DFT results

Nb<sub>3</sub>Ru<sub>4</sub>In (R-3m, rhombohedral), +0.75% biaxial strain parallel to (0001) by r2SCAN → lattice constant a 4.505 Å, lattice constant c 21.85 Å, density 10.35 g/cm³, mean distance to the nearest neighbour 2.677 Å, shortest distance from Nb to its first shell of neighbours 2.645 Å, longest distance from Nb to its first shell of neighbours 3.191 Å
Co<sub>2</sub>PtPd (P4/mmm, tetragonal) by PBEsol → lattice constant a 2.645 Å, lattice constant c 14.64 Å, density 13.60 g/cm³, mean distance to the nearest neighbour 2.612 Å, shortest distance from Co to its first shell of neighbours 2.608 Å, longest distance from Co to its first shell of neighbours 2.645 Å
Mn<sub>3</sub>TeO<sub>8</sub> (P2, monoclinic) by r2SCAN → lattice constant a 4.500 Å, lattice constant b 5.503 Å, lattice constant c 4.950 Å, density 5.696 g/cm³, mean distance to the nearest neighbour 1.922 Å, β of the conventional cell 91.08 °
Y<sub>6</sub>As<sub>5</sub>S (C2/m, monoclinic) by r2SCAN → lattice constant a 7.076 Å, lattice constant b 12.26 Å, lattice constant c 7.077 Å, density 5.395 g/cm³, mean distance to the nearest neighbour 2.885 Å, β of the conventional cell 109.5 °